We ran PW91 on CdPb4Se3Te2 in #8 (remark: doubtful) and found that its average electron effective mass is 0.18 m_e.
We ran PBE+D3(BJ) on α-ZrNCl (remark: doubtful) and found that its average electron effective mass is 0.51 m_e.
When SiBr4 in #14 (+1.5% uniaxial deformation along [001]) is calculated with r2SCAN+D3(BJ), the average electron effective mass is 0.73 m_e.
When dolomite-type SrB2SnO6 is calculated with LDA, the average electron effective mass is 0.65 m_e.